- HfS2 (P-3m1) with 11.1% of the Hf sites occupied by Nb (1.7×10²¹ cm⁻³), layered bulk, periodic dopants (q = 0), undoped r2SCAN+rVV10 cell, w/o SOC: LAK on r2SCAN+rVV10 geometries (remark: not checked against measurements; its carriers are neither clearly free nor bound) calculated mean energy of the lowest majority-spin impurity band in the gap above the valence band edge 1.06 eV, calculated lower edge of the lowest majority-spin in-gap impurity band relative to the VBM 0.87 eV, calculated E_IB,top − E_VBM for the lowest majority-spin in-gap impurity band 1.30 eV, filling of the lowest majority-spin dopant-induced band inside the gap 50 %, localization on Nb of the lowest majority-spin impurity band in the gap 63 %, Nb-neighbor share of the lowest majority-spin in-gap impurity band 17 %